{"formula": "one chlorine atom introduced into the amorphous Ta50N32O18 structure", "case": "in one cell, at the highest saddle of the easiest endless path, with nearby atoms Ta 2.30, Ta 2.33, Ta 2.45, N 2.48, N 2.62, Ta 2.65, Ta 2.90 Å away", "xc": "r²SCAN", "remark": "a learned potential made the glass; no mode is imaginary here, as the unstable one also moves the host", "Cl vib. freq. (lowest of 3, fixed host) [1/cm]": 116, "median of the three chlorine vibration frequencies in the frozen-host approximation [1/cm]": 355, "highest of the three normal-mode frequencies of chlorine in a rigid host [1/cm]": 440}